Calculated properties

Sr2Pt2I (P63/mmc)
functional: r2SCAN+rVV10
plasma frequency maximized over polarization directions: 3.36 eV
ωp,mid/ωp,min: 2.8

tetragonal HfTaTe (P4/nmm)
functional: r2SCAN+rVV10
plasma frequency maximized over polarization directions: 3.64 eV
ħω_p,max − ħω_p,min: 2.13 eV

monoclinic TlMo2TcTe3 (P2_1/m)
functional: r2SCAN+rVV10
plasma frequency maximized over polarization directions: 3.16 eV
ħω_p,max − ħω_p,min: 2.24 eV

trigonal Pd2In3 (P-3m1)
functional: r2SCAN+rVV10
plasma frequency maximized over polarization directions: 6.27 eV
ħω_p,max − ħω_p,min: 1.45 eV